Within HSE06 (relaxed in HSE06), V_O containing one H in amorphous In_4Ga_2Zn_3O_x (Fermi level at the conduction band minimum, against ½O2 and ½H2) (remark: a learned potential made the glass; not checked against measurements; some of its traps are shallow in r2SCAN, and may ionise in a larger cell) is found to have a std. dev. of formation energy over sites, q = -1 of 0.47 eV.

Within ωB97M-V//r2SCAN+rVV10, the ligand transfer F* + AlCl3 → Cl* + AlFCl2, which hands Cl to a top Al atom (originally bonded to 5 F) on α-AlF3(01-12) at its fivefold site (1.92 nm² cell) (remark: not checked against measurements; the ligand ends on another atom) is found to have a reaction energy at infinite separation of both reactants and products of 0.08 eV.

The reaction [C2F3O2]* + Ru(tmm)(CO)3 → [C2F3O2]Ru(tmm)(CO)2* + CO (Ru(tmm)(CO)3 = tricarbonyl(trimethylenemethane)ruthenium) at a full inhibitor layer of CF3COOH (bound by CF3COOH + OH* → C2O2F3* + H2O; 3.4 per nm²) on OH-terminated amorphous SiO2 (4.1 OH nm⁻²) (1.45 nm² cell, gas at 10 Pa) was studied in transition-state theory on optB88-vdW//r2SCAN+rVV10 (remark: not checked against measurements; an unconfirmed saddle; one patch of a glass that a learned potential made; the slab has a lower form; with estimated vibrations), where its log10(r_net / s⁻¹) per site at 150 °C, competing reactions neglected equals -14.6, its log10(r_net / s⁻¹) per site at 250 °C, competing reactions neglected equals -12.1 and its log10(r_net / s⁻¹) per site at 350 °C, competing reactions neglected equals -10.4.

Ge (Fd-3m) with As on 1.85% of the Ge sites (8.1×10²⁰ cm⁻³) (periodic array of neutral dopants, at the undoped r2SCAN lattice, no spin-orbit coupling, conduction band edge taken at L) was studied in LAK on r2SCAN geometries (remark: not checked against measurements; the Fermi level is uncertain; the sampled k-points may miss some valleys), where its penetration of the Fermi level into the conduction band equals 0.429 eV.

the O + Re system (two neutral atoms in free space) (lowest electronic state found, relative to the separate atoms) was studied in scalar-relativistic CCSD(T) (remark: not checked against measurements; lacks spin-orbit coupling, which matters here), where its two-body interaction energy at 0.8 Å separation equals 145.1 eV, its two-body interaction energy at 0.9 Å separation equals 80.88 eV, its two-body interaction energy at 1 Å separation equals 44.57 eV, its two-body interaction energy at 1.1 Å separation equals 22.73 eV, its two-body interaction energy at 1.2 Å separation equals 9.674 eV and its two-body interaction energy at 1.3 Å separation equals 2.012 eV.

Within LDA, P21/c monoclinic HfO2 with 6.25% La and 3.12% Si cation-site substitution and 1.56% compensating O-site vacancies (stress-free, one quasi-random Hf29La2SiO63 cell) (remark: not checked against measurements) is found to have a mean optical dielectric constant of 4.88.

a threefold-coordinated Ge with a dangling bond, bonded to two Ge and one Si, near the interface of SiO2 on strain-relaxed Si0.25Ge0.75(001) (0.5 Å into the Si0.25Ge0.75 from interface 2, total charge 0, reaction: Ge• + H2 → Ge-H + H) was studied in RPBE (remark: one path at one site in one model; the released atom ends up bonded, not free; the same calculation in HSE06 missed its lab check), where its energy of the reaction-path starting point relative to the neutral dangling bond and H2 at infinite separation equals 0.10 eV and its ΔE_rxn (separated reactants → separated products) equals 1.61 eV.

A C atom (bonded to 3 H and C; 3.8 Å above the adsorbate-free surface's top heavy atom) of intact adsorbed acetylacetone (enol) on Mo(110), with half a layer of O in threefold hollows (2×1) (coverage 0.89 per nm²) was studied in PBEsol ΔSCF on r2SCAN+rVV10 geometries (remark: its lab check passed, but had no case like this; at best metastable, as a reacted form is lower; the hole is probably overscreened in this small cell), where its BE(C 1s) relative to the Fermi edge with single-line experimental calibration equals 285.57 eV.

wurtzite AlN with 4.17% Ca and 2.08% V on the cation sublattice (stress-free, one quasi-random Al45Ca2VN48 cell, single domain) was studied in LDA (remark: not checked against measurements), where its elastic modulus C11 equals 364 GPa, its elastic modulus C12 equals 142 GPa, its elastic modulus C13 equals 118 GPa, its elastic modulus C33 equals 330 GPa and its elastic modulus C44 equals 106 GPa.

Within PBEsol on HSE06 geometries, La on Zr's site in monoclinic ZrO2 in P21/c (charge 0, spin 1/2, about C1 symmetry, nucleus: Zr with 7 O at 2.03 to 2.33 Å, 3.93 Å from the atom with the most spin) (remark: a lower, rearranged state exists) is found to have a CQ(⁹¹Zr) of 22.5 MHz and a N↑ − N↓ in the atom's Voronoi cell of 0.006 electrons.

A S vacancy (VS) in cubic ZnS (in its lowest form at each charge) was studied in HSE06 (remark: not checked against measurements), where its lowest eigenvalue of the elastic dipole tensor in charge state 0 (positive for lattice expansion) equals -10.7 eV, its P2 (q = 0), elastic dipole tensor eigenvalue with P1 ≤ P2 ≤ P3 (positive for expansion) equals -10.7 eV and its largest principal value of the elastic dipole tensor in charge state 0 (positive for lattice expansion) equals -4.4 eV.

A free-standing 1.22 nm thick (11-20) film of Ru in P63/mmc (9 atomic layers) was studied in r2SCAN (remark: magnetic here, unlike the bulk, perhaps spuriously; functionals differ widely on its moments), where its DOS at EF equals 1.08 states/(eV atom).

gaseous TaF2Cl3 (name: trichlorodifluorotantalum) was studied in ωB97X-D3(BJ), where its q_Hirshfeld(Ta) equals 0.74 e, its Hirshfeld charge q(F) per atom equals -0.22 e and its Hirshfeld charge q(Cl) per atom equals -0.10 e.

the gas-phase reaction HfCl3(NHMe) → HfHCl3 + HN=CH2 was studied in PBE0-D3(BJ) (remark: not checked against measurements), where its enthalpy of reaction at 298 K equals 248.5 kJ/mol and its entropy of reaction at 298 K and 1 bar equals 150 J/(mol K).

the L10 TiAl(101) / 7 atomic planes of Ta-terminated rock-salt TaN(111) / L10 TiAl(101) junction (listed from the bottom up, matched at 8:13:8 surface cells, strained by up to 1.2%, each crystal's close-packed rows turned from the last one's by 14° then 14°, the two leads aligned) was studied in r2SCAN + Landauer transport (remark: this method missed its lab check on sharp joins of pure metals; an idealized interface; may not be converged; its magnetic state is unsure; a lower electronic state may exist), where its spin-up specific resistance equals 9.65 fΩ m² and its specific resistance for spin-down electrons equals 9.52 fΩ m².

An Al atom (bonded to 6 O at 1.87 to 2.09 Å; bonded to the added O; 3.3 Å into the amorphous Al2O3 from the electrode's outer plane) at interstitial O (3.5 Å into the amorphous Al2O3 from the electrode's outer plane) in a stack of Mo(110)/a-Al2O3/Mo(110) (+6.2 O/nm²) was studied in PBEsol ΔSCF on r2SCAN geometries (remark: atoms' shifts narrowly missed their lab check; one small model of the interface; the stack has a lower, rebuilt form; includes a wider rearrangement of the stack; the frozen core made Al's shifts 12% off in test molecules), where its XPS binding-energy shift of Al 2p from the same atom's defect-free value equals -0.26 eV, its initial-state component of the Al 2p CLS vs. the same atom in the defect-free cell equals -0.36 eV and its final-state (screening) contribution to the Al 2p binding energy shift relative to the same atom in the defect-free structure equals 0.10 eV.